Computed values

* CaLaSn2 in No. 38: r2SCAN meta-GGA occupation n_5d per La atom 2.3, La 5d-band center vs. E_F (occupied states) -1.84 eV, occupation n_4f per La atom 0.1, La 4f-band center vs. E_F (occupied states) -1.48 eV, occupation n_5s per Sn atom 1.5, Sn 5s-band center vs. E_F (occupied states) -7.41 eV
* Mg3Au4In4 in No. 71: r2SCAN meta-GGA resistivity × MFP, worst axis 13.5 ×10⁻¹⁶ Ω m²
* Na2C2 in I41/acd: r2SCAN meta-GGA zz component of the Na electric-field-gradient tensor in its principal axis system 0.39 ×10²¹ V/m², sodium electric field gradient (EFG) asymmetry parameter 0.97, Na quadrupolar coupling constant C_Q (absolute value) 0.975 MHz, Na NQR frequency ν_NQR (highest line) 0.558 MHz, zz component of the C electric-field-gradient tensor in its principal axis system -6.73 ×10²¹ V/m², carbon electric field gradient (EFG) asymmetry parameter 0.02
* Sc2ZnSb in No. 38: r2SCAN meta-GGA atomic volume 21.5 Å³/atom
* GdSn3 in Pm-3m, 119Sn Mössbauer spectrum: r2SCAN meta-GGA Sn isomer shift δ (vs. CaSnO3 or SnO2) 2.47 mm/s, Sn Mössbauer ΔE_Q -1.31 mm/s, zz component of the Sn electric-field-gradient tensor in its principal axis system 15.9 ×10²¹ V/m², tin electric field gradient (EFG) asymmetry parameter 0.01
* Hf3MnPt12 in No. 123: r2SCAN meta-GGA average Bader volume of Hf 11.3 Å^3, average Bader volume of Mn 10.0 Å^3, average Bader volume of Pt 17.4 Å^3
* Li2SrAsH in No. 63: HSE06 hybrid DFT computed band gap E_g 1.85 eV
* Sr2Au3ZnIn4 in No. 115: r2SCAN meta-GGA interband imaginary permittivity ε″ at 3 eV 7.5, interband imaginary permittivity ε″ at 5 eV 4.8
* C26H38N4NiO4 in No. 2: r²SCAN+rVV10 shifted to the HSE06 gap zero-frequency electronic refractive index 1.76, high-frequency relative permittivity 3.11, refractive index n (λ = 589 nm) 1.82, double refraction at long wavelengths 0.321, 589 nm birefringence 0.378, V-number 16
* RbLiPuS3 in No. 63: r²SCAN+rVV10 electron density-of-states effective mass 9.5 m_0, N_C (300 K) 7.3e+20 per cm³, splitting between the lowest CB and the next like-spin CB 0.00 eV, absolute energy difference between the majority- and minority-spin conduction band edges 1.17 eV, valence-band hole effective mass 1.5 m_0, density of states effective mass of holes 3.5 m_0
* Ba4RhAuCl2 in No. 10: r²SCAN+rVV10 average partial charge on barium by Bader partitioning 1.23 e, average partial charge on rhodium by Bader partitioning -1.74 e, average partial charge on gold by Bader partitioning -1.38 e, average partial charge on chlorine by Bader partitioning -0.90 e
* La3MgAlTe7 in No. 173: r²SCAN+rVV10 basal-plane hole effective mass 1.1 m_0, hole effective mass along c 0.54 m_0
* K2Ge4O7 in No. 164: HSE06 hybrid DFT computed band gap E_g 4.35 eV
* Mn2AuN in P63/mmc: r2SCAN meta-GGA atomic volume 12.9 Å³/atom
* Ag6Te2Se in No. 12: HSE06 hybrid DFT bandgap calculated with spin–orbit coupling (SOC) 0.00 eV
* In3Sn in No. 225: r2SCAN meta-GGA absorption cross section per unit volume of a small sphere in water from 400 to 700 nm 3.2 μm²/μm³, absorption cross section per unit volume of a small sphere in water from 700 to 1350 nm 1.3 μm²/μm³